Computed values

1. AuZn2 (Cmcm): r2SCAN meta-GGA reflectance at a wavelength of 450 nm 71 %, reflectance at a wavelength of 550 nm 74 %, reflectance at a wavelength of 633 nm 76 %, reflectance at a wavelength of 650 nm 76 %
2. Ti$_{2}$AlGe$_{3}$ (Amm2, #38): r2SCAN meta-GGA rigidity modulus 88.3 GPa, Young's modulus 213 GPa, Poisson ratio 0.20, volumetric mass density 5.96 g/cm3, bulk modulus (K) 117 GPa, Ranganathan–Ostoja-Starzewski anisotropy index 0.26